Within r2SCAN+rVV10, K₂NaIBr₆ (P-1) is found to have a 3p orbital population per K atom (occupied states) of 6.0, an occupied K 3p band centre relative to the VBM of -12.35 eV, a 5p orbital population per I atom (occupied states) of 4.2, a 4p orbital population per Br atom (occupied states) of 5.5 and an occupied Br 4p band centre relative to the VBM of -1.43 eV. Within DFT-r2SCAN, Pt3Zn (I4/mmm) is found to have a bare Drude plasma energy of 3.81 eV, a minimum Drude plasma frequency over polarization directions of 2.49 eV, a plasmonic quality factor −ε1/ε2 at 633 nm of 0.32, a solar absorptance αs (opaque) of 31 %, a visible light transmission (VLT) through a 10 nm film of 14 % and a hyperbolic spectral bandwidth Δ(ħω) of 0.00 eV. La₃Pt₂Zn₂Si₄ (Immm) was studied in DFT-r2SCAN, where its ΔHf equals -1.0 eV atom⁻¹. Within DFT-r2SCAN, LaPdAuSi2 (I-4m2) is found to have a single-crystal elastic constant C11 of 193 GPa, a single-crystal elastic constant C12 of 65.8 GPa, a single-crystal elastic constant C13 of 101 GPa, a single-crystal elastic constant C33 of 200 GPa, a single-crystal elastic constant C44 of 73.9 GPa and a single-crystal elastic constant C66 of 45.5 GPa.